Computed values

## polar orthorhombic (Pca21) ZrO2 with Mg on 6.25% of the cation sites and compensating vacancies on 3.12% of the O sites, (111) film at 0% biaxial strain, one quasi-random Zr30Mg2O62 cell
r2SCAN+rVV10 results
mean bond length at Mg sites: 2.087 Å

## C_i near the a-Al2O3/a-InGaZn4O7 interface, 5.5 Å into the amorphous Al2O3 from interface 2, bonded to 1 Al + 2 O at charge +2
HSE06 results
remark: one site in one model; shallow levels aren't counted
most stable charge state over the full EF range of the a-InGaZn4O7 bandgap: 2 e

## Ga2O3 in the amorphous state, O atom (bonded to 3 Ga; 3.43 Å from the defect) at an O vacancy (charge +2; the missing O was bonded to 3 Ga; nearest metals Ga at 1.9 Å, Ga at 1.9 Å, Ga at 2.0 Å, Ga at 3.1 Å and Ga at 3.2 Å)
r²SCAN results
remark: not checked against measurements; a learned potential made the glass; without the cell's charged background, about 0.2 eV higher per unit of positive charge; with the core hole its sign may differ
O 1s BE shift (initial state only) vs. mean O BE of the defect-free film: 0.54 eV
O 1s binding energy shift without final-state effects, relative to the same atom in the absence of the defect: 0.10 eV

## gas-phase oxidative-addition pathway from Mo(CH2CHCHCH2)2 + SiH2Cl2 to Mo(CH2CHCHCH2)2(SiH2Cl)Cl
transition-state theory with Eckart tunneling on ωB97M-V//ωB97X-D3(BJ) results
remark: this method missed its lab check on rates; in ωB97M-V at 300 °C it's limited by collisions, so only an upper bound; needs a change of spin, so may be far slower; another path, which needs no crossing of spins, may set the rate; overstated, as the saddle lies below the reactants; may be far slower at low pressure
log10 of the high-pressure-limit rate constant (cm³ molecule⁻¹ s⁻¹) for the singlet pathway at 100 °C: -9.6
log10 of the high-pressure-limit rate constant (cm³ molecule⁻¹ s⁻¹) for the singlet pathway at 200 °C: -9.5
log10 of the high-pressure-limit rate constant (cm³ molecule⁻¹ s⁻¹) for the singlet pathway at 300 °C: -9.5
log10 of the high-pressure-limit rate constant (cm³ molecule⁻¹ s⁻¹) for the singlet pathway at 400 °C: -9.8

## vanadium disilicide (P6222), substrate-free layer, 1.05 nm thick, parallel to the (0001) plane, 5 atomic layers
r²SCAN results
remark: not checked against measurements; magnetic here, unlike the bulk, perhaps spuriously
energy ΔE above the bulk crystalline phase (T = 0 K): 0.309 eV atom⁻¹
effective surface energy γ_eff at 0 K (excess energy per nominal area): 2.09 J/m²

## an N vacancy with added F near the interface of SiO2 on the polar faces of GaN, 3.9 Å into the GaN from interface 1, the Ga face, (0001), of GaN against SiO2
HISS results
remark: one site in one model; not checked against measurements
F binding energy at fixed charge state q = +2 (free-atom reference, positive = bound): 6.48 eV
F binding energy at fixed charge state q = +1 (free-atom reference, positive = bound): 4.13 eV
F binding energy at fixed charge state q = 0 (free-atom reference, positive = bound): 4.81 eV
binding energy with respect to free atomic fluorine (positive if favorable) for a Fermi level at the GaN valence band edge: 5.54 eV
E_bind(F) (isolated-atom reference, exothermic positive, EF at midgap of GaN): 5.32 eV
Eb vs. free F atom (EF = Ec of GaN, > 0 if bound): 4.15 eV

## amorphous In-Ga oxide (In:Ga = 1:5), O atom (bonded to 3 Ga at 1.84 to 1.89 Å) (the higher in coupling of 2 such), defect-free, quenched sample 8
r²SCAN results
remark: such values missed their lab check; a learned potential made the glass
¹⁷O QCC (C_Q): 4.76 MHz
asymmetry ηQ of the quadrupole coupling tensor: 0.37

## reaction Al(CH3CH(CH2)CH3)2(MeCp)* → Al(CH3CH(CH2)CH3)2* + (MeCp)* on Al-terminated D023-ZrAl3(110)
RPBE//rev-vdW-DF2 results
remark: the reactant is unbound in this method, so this means little; the top lies below the separated reactants or products
ETS − EIS, with the adsorbed reactant as initial state: -0.14 eV

## wurtzite Al0.67Sc0.33N(0001) capacitor with short-circuited Pt(111) electrodes, 8 cation planes thick, ordered alloy with zigzag chains of the rarer cation, fcc Pt strained to fit the film, abrupt single-domain model, with 1 N removed and 1 O added for each outermost cation at its top interface, polarized away from the top interface
r2SCAN+rVV10 results
remark: not checked against measurements
change in electron barrier height at the top interface relative to the stoichiometric interface: -0.07 eV

## amorphous Al3O3N, reaction Al-O + HCl → Al-Cl + H-O of one molecule with one Al-O bond, at one 1.83 Å bond picked as typical, with the attacked Al bonded to 4 O and 1 N, and the leaving O to 3 Al at angles of 114° and 129° to the bond
r2SCAN+rVV10 results
remark: this method missed its lab check on reaction energies; a learned potential made the glass; other bonds change too; the search is unsure in glasses with a metal; the molecule falls apart with no barrier; the attacked bond doesn't fully break
reaction Gibbs energy at 25 °C and 1 bar partial pressure of each gas: 3.52 eV
reaction Gibbs energy at 400 °C and 1 bar partial pressure of each gas: 4.15 eV
reaction Gibbs energy at 900 °C and 1 bar partial pressure of each gas: 4.96 eV

## AlH2F(ads) → AlH2(ads) + F(ads) on RuAl(110) with mixed Al/Ru termination
rev-vdW-DF2 results
remark: this method missed its lab check; the top lies below the separated reactants or products
ETS − EIS, with the adsorbed reactant as initial state: 1.48 eV
energy of the activated complex relative to the reactant in the gas phase: -2.30 eV

## Ni_5 on clean rutile TiO2(110), unreacted with the surface
rev-vdW-DF2 results
remark: the same calculation in r2SCAN+rVV10 missed its lab check; the program warned about an electronic state; depends on the slab's thickness
heaped or upright minus flat-lying energy difference: -0.86 eV